First-principles data

NbSi2 [P6222, #180], Ta diffusing by the vacancy mechanism, on Nb's site, paired with a vacancy of Nb by optB86b-vdW on r2SCAN geometries (remark: the same calculation in r2SCAN missed its lab check; an upper bound) → activation energy for diffusion with a frozen-in vacancy concentration 4.84 eV